Simulation summary

When Cu incorporated on the Ga sublattice (Cu_Ga) in luzonite Ga3AlAs4 (alloy with ordered site occupancies) is calculated with r²SCAN, the d_NN(Cu–As) at q = -1 is 2.39 Å, the displacement of Cu from the lattice site in charge state -1 is 0.02 Å, the d_NN(Cu–As) at q = -2 is 2.36 Å and the displacement of Cu from the lattice site in charge state -2 is 0.00 Å.